We ran DFT-PBEsol on V₈Ni₇Rh (space group Imm2) (remark: doubtful: the cell and its end members may not have kept one structure) and found that its energy relative to the composition-weighted average of VRh and VNi in their Cmmm forms is 11.26 meV per atom.